r²SCAN+rVV10 with HSE06 band edges gives a bromine atom occupying a tellurium lattice site (BrTe) in Bi$_{3}$SbTe$_{6}$ [R-3m] (an ordered alloy, on the 3a site with 6 Bi neighbours at a mean 3.26 Å, with the pure elements as reservoirs) (remark: not checked against measurements) a formation energy with the Fermi level at midgap of -0.61 eV and a most stable charge state with the Fermi level at midgap of 1 e.
LAK on r²SCAN geometries predicts that an O atom (bonded to 3 Ga; 2.79 Å from the defect) (the higher in coupling of 2 such) at an O vacancy with two H 3.4 and 5.8 Å away (charge +2; as one H on metal and a hydroxyl; the missing O was bonded to 2 Ga and 1 Zn; the metals nearest to the vacant site are Ga at 1.7 Å, Ga at 2.0 Å, Zn at 2.2 Å, Ga at 3.3 Å and Zn at 3.4 Å) in a-Ga-Zn-O (cation ratio Ga:Zn = 2:1) (remark: such values missed their lab check; a learned potential made the glass; includes a lasting rearrangement of the glass) has a ¹⁷O quadrupole coupling constant (C_Q) of 6.01 MHz.
hybrid DFT (HSE06) gives a platinum atom occupying a gallium lattice site (PtGa) in GaAs (charge 0, spin 3/2, about Td symmetry, nucleus: Ga with 4 As at 2.45 to 2.46 Å, 6.92 Å from the atom with the most spin, mean of 12 alike) (remark: the ground state is unsure; the isotropic part lacks core polarization) an isotropic hf interaction constant a of ⁶⁹Ga of 1.27 MHz and a b(⁶⁹Ga) (axial hf term, A∥ = a + 2b) of 0.18 MHz.
DFT (r2SCAN) gives In diffusion along the [1-210] symmetric tilt boundary with a (10-11) boundary plane in hcp Ru (remark: this method missed its lab check) an E$_{m}$ of the substitutional In–Ru vacancy pair along [1-210] of 2.26 eV and an E$_{m}$ of the substitutional In–Ru vacancy pair along [10-1-2] of 2.99 eV.
transition-state theory on PBEsol predicts that a single Mo adatom on Cu(111) with Co in a quarter of its top layer (remark: not checked against measurements; functionals disagree on its spin; the added element's arrangement is assumed; the prefactor is assumed, and may be tenfold off) has an exchange rate per path with a surface atom at 25 °C of 7.2e-08 s⁻¹, an exchange rate per path with a surface atom at 100 °C of 0.00065 s⁻¹, an exchange rate per path with a surface atom at 250 °C of 21 s⁻¹ and an exchange rate per path with a surface atom at 400 °C of 6600 s⁻¹.
LDA on r²SCAN+rVV10 geometries predicts that a free-standing (001) slab of polar orthorhombic (Pca21) ZrO$_{2}$ with 6 cation layers (polar axis c, 1×2 cell, with 1 × (O²⁻ added on the positive face and O²⁻ taken off on the negative face) per 53 Å² cell) (remark: not checked against measurements; it may have no barrier to the lower form; rough, as the bare film leaves this phase; only metastable) has an energy change ΔE on adding charges to the faces of the bare film, per pair (negative if exothermic) of 2.276 eV.
r²SCAN+rVV10 predicts that the reaction C2H5* → H* + C2H4(g) (β-hydride elimination; the group's β H atom goes to a surface Sb atom that is three or more bonds from its site) at two bonded surface atoms (Ga-C2H5 and bare Sb) on otherwise adsorbate-free GaSb(110) surface (1.58 nm² cell) has a Bader net atomic charge on the reacting Ga atom, transition state of 0.59 e, a Bader net atomic charge on the reacting Sb atom, transition state of -0.09 e and a Bader net atomic charge on the reacting H atom, transition state of -0.18 e.
DFT (r2SCAN) predicts that oxygen vacancy near the a-La$_{2}$O$_{3}$/a-HfO$_{2}$ interface (2.2 Å into the amorphous HfO2 from interface 2, at a site bonded to 4 Hf, Fermi level at the VBM of amorphous La2O3, against O2 molecules) (remark: one site in one model; not checked against measurements) has a ΔH$_{f}$ (q = +1) of 3.94 eV, a ΔH$_{f}$ (q = 0) of 6.53 eV, a ΔH$_{f}$ (q = -1) of 9.85 eV and a ΔH$_{f}$ (q = -2) of 13.22 eV.
optB86b-vdW on r²SCAN geometries gives molybdenum interstitial migration in HfB$_{2}$ [P6/mmm] (remark: not checked against measurements; may not be converged with the cell's size; a lower path may be missing) a dissolution energy of Mo at the rate-limiting saddle point (reference: bulk molybdenum) of 14.78 eV.
rev-vdW-DF2 gives solid Li2Pb2(OtBu)6 (molecular crystal, space group P21/c, 2 formula units per primitive cell) a d$_{avg}$(Pb–O) of 2.249 angstrom, a d$_{avg}$(Li–O) of 1.988 angstrom, a mean bridged Li–Li separation of 2.630 angstrom, a shortest non-bonded C...H distance between molecules of 2.82 angstrom, a shortest intermolecular d(H···H) of 2.30 angstrom and a shortest intermolecular d(C···C) of 3.73 angstrom.
DFT (r2SCAN) predicts that an O atom (bonded to 1 In and 2 Ga; 3.66 Å from the defect) at an O vacancy (charge +2; the missing O was bonded to 2 In and 2 Zn; nearest metals Zn at 2.1 Å, In at 2.2 Å, In at 2.3 Å, Zn at 2.5 Å and Ga at 2.7 Å) in a-InGaZnO$_{4}$ model prepared by cooling at 3 K/ps (remark: not checked against measurements; a learned potential made the glass; includes a lasting rearrangement of the glass; without the cell's charged background, about 0.2 eV higher per unit of positive charge; with the core hole its sign may differ) has an initial-state O 1s core-level binding energy shift relative to the O average in the defect-free film of 0.46 eV and an O 1s binding energy shift in the initial-state approximation, relative to the same atom without the defect of -0.04 eV.
DFT (r2SCAN) predicts that a Zn atom (bonded to 4 O; 2.44 Å from the defect) at interstitial H (charge +1; as a hydroxyl; nearest metals Ga at 2.3 Å, Zn at 2.4 Å, Zn at 2.4 Å, Ga at 2.7 Å and Zn at 2.7 Å) in a-InGaZnO (In:Ga:Zn = 1:3:2) (remark: not checked against measurements; a learned potential made the glass; without the cell's charged background, about 0.2 eV higher per unit of positive charge; with the core hole its sign may differ) has an initial-state Zn 1s core-level binding energy shift relative to the Zn average in the defect-free film of 0.46 eV and a Zn 1s binding energy shift in the initial-state approximation, relative to the same atom without the defect of 0.02 eV.
hybrid DFT (HSE06) gives interstitial H near the interface of amorphous HfO2 on amorphous SiO2 (0.8 Å into the amorphous HfO2 from interface 1, bonded to 1 O at charge +1, bonded to 2 Hf at charge -1) (remark: one site in one model; a metastable level; the H stays a proton, with its electrons on the stack's own atoms; this method missed its lab check; includes rebonding) a vertical CTL (-1 → 0) referenced to the VBM of a-HfO$_{2}$ of 0.06 eV, an E$_{rel}$ (q: -1 → 0, after the vertical transition) of 2.38 eV and a ΔQ = (Σ m$_{i}$ ΔR_i²)^½ between charge states 0 and -1 of 21.6 amu^½ Å.
BEEF-vdW on rev-vdW-DF2 geometries gives an ordered monolayer of the thiol C11H24S (R-SH → RS* + H*, R = undecyl, H* on a surface anion) on unfunctionalized AlN(10-10) (3.24 molecules per nm², 1 per cell) (remark: this kind of calculation missed its lab check; such changes were mostly too negative) a Φ$_{coated}$ − Φ$_{uncoated}$ (step in E$_{vac}$ at zero band bending) of -0.76 eV.
DFT (r2SCAN) predicts that the palladium interstitial (Pd$_{i}$) in ordered Ga$_{0.125}$Al$_{0.875}$N [Cm] (an ordered alloy) (remark: the spin is unsure; a lower state may be missing) has a number of singly occupied orbitals in the +4 charge state of 0.0, a number of singly occupied orbitals in the +3 charge state of 1, a number of singly occupied orbitals in the +2 charge state of 2, a number of singly occupied orbitals in the +1 charge state of 1, a number of singly occupied orbitals in the 0 charge state of 0.0 and a number of singly occupied orbitals in the -1 charge state of 1.
r²SCAN on r²SCAN+rVV10 geometries predicts that a surface Ge atom (bonded to 3 Ge, and to O of the adsorbate; 0.6 Å below the adsorbate-free surface's top heavy atom) beside intact adsorbed Si(OEt)4 on clean Ge(100)-p(2×2) with buckled dimers (coverage 0.78 per nm²) has an atoms-in-molecules (AIM) charge on Ge in the ground state of 0.31 e and an atoms-in-molecules (AIM) charge on Ge with the core vacancy present and its charge counted of 0.11 e.
ωB97X-D3(BJ) predicts that the gas-phase ligand-exchange reaction Nb(CH$_{3}$O)$_{5}$ + Zn(C$_{2}$H$_{5}$)$_{2}$ → Nb(C$_{2}$H$_{5}$)(CH$_{3}$O)$_{4}$ + Zn(C$_{2}$H$_{5}$)(CH$_{3}$O) has an entropy of reaction at 298 K and 1 bar of 9.2 J/(mol K) and a zero-point energy correction to the reaction enthalpy of 0.5 kJ mol⁻¹.
r²SCAN molecular dynamics predicts that a primary knock-on hafnium atom in HfO$_{2}$ (monoclinic baddeleyite structure, axes a < b < c, β = 99°, bonded to 7 O, 192-atom cell at 0 K, kicked about 3° off [010], 38° from pointing at a bonded neighbour, on a line that passes 1.3 Å from the O atom 1.6 Å ahead, one trajectory after a recoil of 42.8 eV) has a final N$_{int}$ + N$_{off}$-site + N$_{antisite}$ of 2, a number of same-species replacements of 0.00 and a distance between the initial and final positions of the primary knock-on atom (PKA) of 3.1 angstrom.
r²SCAN+rVV10 gives magnesium-doped wurtzite ZnS (33.3% of cation sites) (stress-free, one quasi-random Zn32Mg16S48 cell) (remark: not checked against measurements) an electromechanical coupling factor kt² of 1.5 %.
RPBE on rescaled r²SCAN geometries gives an extra F atom in amorphous TaC (in one cell, at the highest saddle of the easiest endless path, with nearby atoms Ta 1.97, Ta 2.12, C 2.15 Å away, without zero-point energy) (remark: not checked against measurements; a site's energy may be too low, if the glass itself settled; a most stable site has a host atom moved to another place, and a lower one may have been missed; an unconverged hop may be higher; for H in metallic glasses such barriers are mostly above the measured ones; a learned potential made the glass) an activation barrier for diffusion of 3.43 eV.
PBEsol on rescaled r²SCAN geometries predicts that cleavage along the (100) plane of Mo$_{2}$C [Pbcn] (ζ-Fe2N-type structure, axes a < c < b, a cut that shares one atomic plane's atoms between the two sides, with C outermost on both sides) (remark: not checked against measurements; this cut was chosen for its relaxed work, and a flat one may break fewer bonds) has an unrelaxed work of separation (both surfaces combined) of 7.58 J m-2 and an ideal cleavage strength (rigid separation, estimated at the opening where the r2SCAN stress peaks) of 52.6 GPa.
HSE06 (partly with r²SCAN force constants) + T-matrix gives a chromium atom occupying a carbon lattice site (CrC) in 4H-SiC (4H polytype, quasi-cubic (k) C site, charge +1, 3 unpaired electrons, Cr relaxed off the site, like an interstitial beside a vacancy) (remark: not checked against measurements; the defect's scattering is probably a little low; a charged defect's resonance can depend on the cell's size; leaves out scattering by the defect's spin or reorientation; from a small supercell, whose images affect the defect strongly) a ν$_{res}$, lowest resonant scattering frequency of phonons, sharp or broad, from phase shifts of 4.5 THz.
LAK on r²SCAN geometries predicts that an In atom (bonded to 5 O at 2.00 to 2.25 Å) in In$_{2}$O$_{3}$ with an amorphous structure (defect-free, quenched sample 7) (remark: such values missed their lab check, which had only other elements; a learned potential made the glass; the sign means little, as η is near 1) has a quadrupole coupling constant C_Q of ¹¹⁵In of 239 MHz.
rev-vdW-DF2 predicts that an ordered monolayer of the amine C8H19N (R-NH2 → RNH2*, R = octyl) on (110) face of bare niobium (3.72 molecules per nm², 2 per cell) (remark: this kind of calculation missed its lab check) has a ML thickness (top atom of uncoated substrate to top atom of film, leaving out H) of 9.0 angstrom.
DLPNO-CCSD(T)/CBS//B3LYP-D4 plus ωB97M-V/SMD solvation predicts that Ge-H bond breaking of GeH$_{2}$(SiH$_{3}$)-H, modeling SiGe, through acid hydrolysis with H$_{3}$O⁺ in aqueous medium (3 further explicit waters, etchant at 1 mol/L, direct path with no adduct) (remark: this method missed its lab check) has a Gibbs free energy of the reactant complex relative to the separated reactants at 25 °C of 36.0 kJ mol⁻¹, a ΔG(separated reactants → TS) at 25 °C for Ge–H rupture accompanied by Ge–O formation and 2 H transfers of 157.5 kJ mol⁻¹ and a relative free energy of the product complex (PC) at 25 °C, with the sum of the isolated reactants set to zero of 32.7 kJ mol⁻¹.
binary-encounter-Bethe (BEB) theory on G0W0 levels//ωB97X-D3(BJ) gives gaseous B(NCO)3 (name: tris(isocyanato)borane) (remark: not checked against measurements) a total electron ionization cross section at 12 eV of 0.0453 Å², a total electron ionization cross section at 15 eV of 0.995 Å², a total electron ionization cross section at 20 eV of 3.38 Å², a total electron ionization cross section at 30 eV of 8.03 Å², a total electron ionization cross section at 50 eV of 12.8 Å² and a total electron ionization cross section at 70 eV of 14.4 Å².
HSE06 on r²SCAN geometries predicts that an O atom (bonded to 2 In, 1 Ga and 1 Zn; 3.56 Å from the defect) at an O vacancy with one H 3.4 Å away (charge -1; as H on metal; the missing O was bonded to 2 In, 1 Ga and 1 Zn; the metals nearest to the vacant site are In at 1.5 Å, In at 1.8 Å, In at 2.6 Å, In at 2.8 Å and Ga at 3.4 Å) in a-InGaZnO (In:Ga:Zn = 2:3:1) (remark: such values missed their lab check; a learned potential made the glass; metals trap two of the electrons, and in HSE06 such forms are almost never as stable as charge +1) has a ¹⁷O quadrupole coupling constant (C_Q) of 3.55 MHz.
HSE06 on r²SCAN geometries gives SnO$_{2}$ (P42/mnm) with a substitutional iodine concentration of 1.7×10²¹ cm⁻³ (3.12% of the oxygen positions) (periodic array of neutral dopants, at the undoped r2SCAN lattice, site symmetry m, no spin-orbit coupling) (remark: this method missed its lab check; the host is distorted throughout the cell; another form is close in energy, and other methods may prefer it) an optical effective mass for E ∥ c (pure host, rigid bands, equal electron count) of 0.376 m_0 and a Drude effective mass transverse to the c axis of the dopant-free host with the same number of electrons in rigid bands of 0.463 m_0.
DFT (r2SCAN) gives C on O's site next to Zn on Al's site in α-Al2O3 [R-3c] (charge +2, C1 symmetry, local vibrational mode: the highest of 2) (remark: its lab check passed, but had no case like this) a harmonic wavenumber ν̃ of 1024 cm⁻¹ and a vibrational frequency in the harmonic approximation with the defect's C labelled as ¹³C rather than ¹²C of 998 cm⁻¹.
r²SCAN+rVV10 gives the removal of one surface atom as Ir(g) on initially bare Ir(100), after adsorbing 3.4 Br per nm² (1.18 nm² cell) (remark: not checked against measurements; an upper bound) a removal energy at the easiest site found, with any ligands taken from the surface of 7.79 eV.
DFT (PBEsol) gives the band of the antisymmetric deformation of CH3 bonded to O (2 modes per cell) at the reacting site before the step OMe* → O* + CH3* (earlier: OMe is adsorbed alone) on clean (110) surface of molybdenum (1.1 nm² cell) (remark: not checked against measurements) an infrared intensity I$_{⊥}$ (per cell, field perpendicular to the surface plane) of 0.0 km/mol.
r²SCAN+rVV10 gives a shorted capacitor of wurtzite Al0.67Sc0.33N (0001) on Al(111) and under Ru(0001) (8 cation planes thick, ordered alloy with zigzag chains of the rarer cation, fcc Al and hcp Ru strained to fit the film, abrupt single-domain model, polarized away from the top interface, planes counted from the interface that the polarization points away from) (remark: not checked against measurements) a cation–anion polar displacement along the film normal in cation plane 1 of 0.49 angstrom, a cation–anion polar displacement along the film normal in cation plane 2 of 0.49 angstrom, a cation–anion polar displacement along the film normal in cation plane 3 of 0.49 angstrom, a cation–anion polar displacement along the film normal in cation plane 4 of 0.50 angstrom, a cation–anion polar displacement along the film normal in cation plane 5 of 0.50 angstrom and a cation–anion polar displacement along the film normal in cation plane 6 of 0.49 angstrom.